BH2 adsorbed on the Rh(111) surface precovered with 4.0 × 10^14 Cl atoms/cm², 1.01 nm² cell / rev-vdW-DF2 / shortest adsorbate-to-substrate B–Rh bond distance 2.09 Å / shortest adsorbate-to-substrate H–Rh bond distance 1.64 Å / longest B–H bond in the adsorbed species 1.48 Å